Computed values

## monoclinic Ca1 Sr2 Zn9 in C2/m, No. 12
PBEsol results
remark: doubtful: it relaxed to a cell whose proportions differ from the given one's by over 8%; without LO-TO splitting
maximum zone-center phonon frequency (no LO-TO splitting): 205 cm-1

## TiIrGe in P-6m2
MACE-MPA-0 (machine-learned potential) results
remark: without LO-TO splitting
maximum zone-center phonon frequency (no LO-TO splitting): 258 cm-1

## orthorhombic Ba1 Ga2 Si2 Sr2 in Immm, No. 71
PBEsol results
remark: without LO-TO splitting
maximum zone-center phonon frequency (no LO-TO splitting): 290 cm-1

## rhombohedral Ti3 W4 in R-3m, No. 166
EAM (force field) results
remark: without LO-TO splitting
maximum zone-center phonon frequency (no LO-TO splitting): 298 cm-1